{"compound": "PbF2", "space_group": "Cmcm", "method": "GGA-PBE", "total magnetic moment per atom [μ_B/atom]": 0.00}
{"compound": "K2FeSe2", "space_group": "Ibam", "method": "r2SCAN meta-GGA", "E_f [eV/atom]": -1.06}
{"compound": "Cu1 Lu1 Se2", "space_group": "P3m1", "method": "r2SCAN meta-GGA", "volume per atom [Å3/atom]": 22.2}
{"compound": "Cs1 O3 Ta1", "space_group": "R3m", "method": "r2SCAN meta-GGA", "ion-clamped dielectric constant (r²SCAN)": 4.45}
{"compound": "Cs1 F5 Tl4", "space_group": "C2/m", "method": "r2SCAN meta-GGA", "calculated band gap [eV]": 3.46}
{"compound": "chalcopyrite CdGeP2", "space_group": "I-42d", "method": "r2SCAN meta-GGA", "total magnetic moment per atom [μ_B/atom]": 0.00}
{"compound": "LiIrTe2", "space_group": "P-3m1", "method": "r2SCAN+rVV10", "E_f [eV/atom]": -0.58}
{"compound": "Ni4ZnGaP2", "space_group": "Pm", "system": "no spin", "method": "r2SCAN meta-GGA", "compression modulus [GPa]": 156}
{"compound": "Cu3Au2O6", "space_group": "C2", "method": "r2SCAN meta-GGA", "mass per unit volume [g/cm3]": 8.19, "signed distance to the hull of all other phases (positive above) [meV atom⁻¹]": 44, "E_coh [eV/atom]": 3.69}
{"compound": "Co5 N1", "space_group": "I4/m", "method": "r2SCAN meta-GGA", "total magnetic moment per atom [μ_B/atom]": 1.39}
{"compound": "H5 Pd2 Rh1", "space_group": "I-4m2", "method": "GGA-PBEsol", "calculated band gap [eV]": 0.00}
{"compound": "Pd5O2F6", "space_group": "P-42m", "method": "r2SCAN meta-GGA", "remark": "the magnetic order is undecided", "maximum local magnetic moment [μ_B]": 1.27, "spontaneous magnetization [T]": 0.04, "magnitude of the spin polarization at the Fermi level [%]": 1, "energy advantage of parallel spin alignment over the best alternative arrangement [meV per magnetic atom]": -98}
{"compound": "Br2 Ca1 La1 Sb1", "space_group": "P2_1/m", "method": "GGA-PBE", "E_f [eV/atom]": -1.67}
{"compound": "TlF", "space_group": "Fm-3m", "method": "r2SCAN meta-GGA", "total magnetic moment per atom [μ_B/atom]": 0.00}
{"compound": "K1 Nb1 Se2", "space_group": "P6_3/mmc", "method": "GGA-PBE", "E_f [eV/atom]": -1.00}
{"compound": "Cu1 Se2 Y1", "space_group": "P3m1", "method": "HSE06 hybrid DFT", "calculated band gap [eV]": 1.96}
{"compound": "Au1 Na1 O2", "space_group": "C2/m", "method": "r2SCANh", "volume per atom [Å3/atom]": 13.2}
{"compound": "chalcopyrite GaAlAs2", "method": "an optimally tuned hybrid with spin-orbit coupling", "calculated band gap [eV]": 2.13}
{"compound": "Sr2CrN3", "space_group": "P-1", "method": "r2SCAN meta-GGA", "mass per unit volume [g/cm3]": 4.79, "signed distance to the hull of all other phases (positive above) [meV atom⁻¹]": -17, "E_coh [eV/atom]": 4.67}
{"compound": "Cu1 Li1 Se3 Th1", "space_group": "Cmcm", "method": "HSE06 hybrid DFT", "calculated minimum vertical gap between the valence and conduction bands [eV]": 2.19, "mass per unit volume [g/cm3]": 6.20, "signed distance to the hull of all other phases (positive above) [meV atom⁻¹]": 32}
{"compound": "Gd1 Li1 O8 W2", "space_group": "P2/c", "method": "r2SCAN+U", "E_f [eV/atom]": -2.67}
{"compound": "LuPtI", "space_group": "R-3m", "method": "r2SCAN+D3", "volume per atom [Å3/atom]": 27.9}
{"compound": "Cl6 Cs1 Sr2 Tl1", "space_group": "I4/mmm", "method": "r2SCAN meta-GGA", "E_f [eV/atom]": -2.32}
{"compound": "F2 O4 S1 Sr2", "space_group": "I-42m", "method": "r2SCAN meta-GGA", "mass per unit volume [g/cm3]": 3.75, "E_coh [eV/atom]": 5.11}